Simulation summary

β-Si<sub>3</sub>N<sub>4</sub>, Sb substitutional on Si (Sb<sub>Si</sub>), M<sub>tot</sub> = 1 μ_B at q = 0, M<sub>tot</sub> = 0 μ_B at q = -1, metastable state at q = 0 | r2SCAN (remark: it has rearranged away from the named sites; one charge is never the lowest (negative U); such energies were too low in their lab check) | classical (Franck-Condon) emission energy for radiative electron capture at charge 0 2.93 eV | Franck-Condon photoionization energy for electron release from charge -1 4.58 eV | E<sub>em</sub>^vert (h⁺ capture, initial q = -1) 0.41 eV | vertical photoionisation energy for hole release from charge state 0 2.05 eV
baddeleyite-type HfO<sub>2</sub>, Mn substitutional on Hf (Mn<sub>Hf</sub>), net spin moment: 4 μB for charge -1, 5 μB for charge -2 | r2SCAN (remark: the host also self-traps holes; such energies were too low in their lab check) | E<sub>em</sub>^vert (h⁺ capture, initial q = -2) 1.22 eV | vertical photoionisation energy for hole release from charge state -1 3.83 eV
wurtzite GaN (P63mc), Sc on Ga's site next to interstitial H, net spin 1 μB at charge 0 and 0 μB at charge -1 | r2SCAN (remark: one charge is never the lowest (negative U); the pair isn't bound at some charges; such energies were too low in their lab check) | classical (Franck-Condon) emission energy for radiative electron capture at charge 0 0.34 eV | Franck-Condon photoionization energy for electron release from charge -1 1.92 eV | E<sub>em</sub>^vert (h⁺ capture, initial q = -1) 0.45 eV | vertical photoionisation energy for hole release from charge state 0 2.02 eV
α-quartz SiO2 (P3221), Cd on Si's site, net spin 4 μB at charge +2 and 3 μB at charge +1, in a metastable form at charge +1 | DD-r2SCAN (remark: the same atoms are lower as another defect; the spin is unsure; such values missed their lab check) | classical (Franck-Condon) emission energy for radiative electron capture at charge +2 7.18 eV | Franck-Condon photoionization energy for electron release from charge +1 10.07 eV | E<sub>em</sub>^vert (h⁺ capture, initial q = +1) 0.52 eV | vertical photoionisation energy for hole release from charge state +2 3.40 eV